First-principles data

α-SiO₂ (cristobalite) (101) with 4.9 surface Si-CH₃ moieties per nm², etch step (*O)3Si(CH3) + HF(g) + NH3(g) → (*O)2SiF(CH3) + *OH + NH3(g) (HF breaking the Si-O back bond, with NH3 as the proton's relay), supercell cross-section 1.63 nm² by r2SCAN+rVV10 (remark: this method missed its lab check on barriers; the saddle may be that of another motion) -> E(TS) − E(adsorbed reactants) 1.08 eV, TS energy relative to isolated reactants 0.06 eV, backward barrier from the surface-bound products 0.33 eV, overall activation barrier including desorption (largest uphill energy difference from any state to a later one) 1.08 eV